{"compound": "orthorhombic lanthanum nickel vanadium oxide (LaNi2VO7)", "space_group": "Pmmn, orthorhombic", "method": "PBE+U", "largest spin moment on one atom [μB]": 1.800}
{"compound": "tetragonal TaLi2AsO6", "space_group": "P4/m, tetragonal", "method": "MS2", "energy of formation [eV/atom]": -2.09}
{"compound": "monoclinic Si3CO8", "space_group": "C2/m, monoclinic", "system": "at 4 GPa", "method": "HSE06@PBE", "theoretical smallest direct gap [eV]": 5.226}
{"compound": "monoclinic WGeSi", "space_group": "Cm, monoclinic", "system": "uniaxial strain ∥ [100]: +2.4%, transverse dimensions constant", "method": "SevenNet-l3i5 (machine-learned potential)", "energy relative to the unstrained cell [meV/atom]": 7.996, "uniaxial stress, positive in tension [GPa]": 6.992}
{"compound": "alpha-MoO3", "space_group": "Pnma", "system": "+3.6% shear strain between [010] and [100]", "method": "rev-vdW-DF2", "mean distance to the nearest neighbour [Å]": 1.767, "shortest distance from Mo to its first shell of neighbours [Å]": 1.684, "longest distance from Mo to its first shell of neighbours [Å]": 1.961}
{"compound": "rhombohedral lithium lanthanum iron oxide (LiLa2FeO6)", "space_group": "R-3, rhombohedral", "system": "+2.4% (0001) biaxial strain", "method": "DFT-r2SCAN", "hole mass (harmonic mean over directions) [m_e]": 1.242, "largest spin moment on one atom [μB]": 2.574, "energy relative to the unstrained cell [meV/atom]": 8.603, "mean in-plane stress, positive in tension [GPa]": 5.299}
{"compound": "trigonal ordered Hf0.5Ti0.5S2", "space_group": "P-3m1, trigonal", "method": "r2SCAN+rVV10", "theoretical smallest direct gap [eV]": 0.587}
{"compound": "triclinic PbSiGe2", "space_group": "P1, triclinic", "method": "revTPSS", "density of states within about 0.4 eV of the Fermi level [states/eV per atom]": 0.119}
{"compound": "cubic thallium bismuth oxide (TlBiO3)", "space_group": "Pm-3m, cubic", "method": "DFT-PBEsol", "volume [Å³/atom]": 15.3}
{"compound": "rhombohedral ordered Mg0.6Zn0.4O", "space_group": "R-3m, rhombohedral", "system": "ε_[0001] = +3%, uniaxial", "method": "DFT (LDA)", "hole mass (harmonic mean over directions) [m_e]": 1.143}
{"compound": "tetragonal ordered Hf0.75Zr0.25S2", "space_group": "P-42m, tetragonal", "method": "DFT-PBEsol", "theoretical smallest direct gap [eV]": 0.771}
{"compound": "orthorhombic barium hafnium titanium oxide (BaHfTi2O7)", "space_group": "Imma, orthorhombic", "method": "B3LYP", "theoretical smallest direct gap [eV]": 4.359}
{"compound": "orthorhombic Ag3CuAl8 intermetallic", "space_group": "C222, orthorhombic", "system": "+0.8% (001) biaxial strain", "method": "EAM (force field)", "energy relative to the unstrained cell [meV/atom]": 0.359, "mean in-plane stress, positive in tension [GPa]": 0.398}
{"compound": "rhombohedral TiZr2Al intermetallic", "space_group": "R-3m, rhombohedral", "system": "uniaxial strain ∥ [11-20]: +1.6%, transverse dimensions constant", "method": "EAM (force field)", "energy relative to the unstrained cell [meV/atom]": 2.626, "uniaxial stress, positive in tension [GPa]": 2.542}
{"compound": "monoclinic ordered AlTa0.5Nb0.5O4", "space_group": "C2, monoclinic", "method": "MACE-MPA-0 (machine-learned potential)", "remark": "doubtful", "energy of formation [eV/atom]": -2.95}
{"compound": "orthorhombic CFTS (Cu2FeSnS4)", "space_group": "Fmm2, orthorhombic", "system": "+4.5% biaxial strain in (100), no Poisson relaxation", "method": "DFT (LDA)", "mean distance to the nearest neighbour [Å]": 2.304, "shortest distance from Cu to its first shell of neighbours [Å]": 2.303, "longest distance from Cu to its first shell of neighbours [Å]": 2.330}
{"compound": "triclinic lutetium silver tantalum oxide (LuAgTa4O12)", "space_group": "P-1, triclinic", "method": "DFT-PBEsol", "energy of formation [eV/atom]": -2.75}
{"compound": "trigonal lead cadmium tin telluride (Pb4CdSnTe6)", "space_group": "P-3m1, trigonal", "method": "DFT (LDA)", "remark": "doubtful", "mean electron mass [m_e]": 0.13}
{"compound": "cubic lanthanum yttrium aluminum oxide (LaYAl2O6)", "space_group": "Fm-3m, cubic", "method": "MACE-MPA-0 (machine-learned potential)", "shear modulus (Hill average) [GPa]": 127.5, "Young's modulus (Hill average) [GPa]": 314.6, "elastic constant C11 [GPa]": 341.8, "elastic constant C12 [GPa]": 124.3, "elastic constant C44 [GPa]": 141.8}
{"compound": "O3-sodium cobalt oxide", "space_group": "R-3m, rhombohedral", "system": "at 15 GPa", "method": "revPBE", "theoretical band gap [eV]": 1.06}
{"compound": "monoclinic Pd3Ni5 intermetallic", "space_group": "P2/m, monoclinic", "method": "DFT-PBEsol", "lattice constant a [Å]": 4.399, "lattice constant b [Å]": 2.625, "lattice constant c [Å]": 8.570, "density [g/cm³]": 10.52, "mean distance to the nearest neighbour [Å]": 2.517, "β of the conventional cell [°]": 102.2}
{"compound": "Ba2SnTiO6", "space_group": "Fm-3m", "system": "at 3 GPa", "method": "PBEsol+SOC", "volume [Å³/atom]": 13.0}
{"compound": "monoclinic Mo5Ti3CN7", "space_group": "Cm, monoclinic", "method": "PET-OMAD-S (machine-learned potential)", "lowest optical phonon at the zone centre (negative if imaginary) [cm⁻¹]": -109.1}
{"compound": "Cd2Sn2S3Se", "space_group": "P1", "system": "on the lattice of Pb2Sn2S3Se", "method": "DFT (LDA)", "theoretical band gap [eV]": 0.61}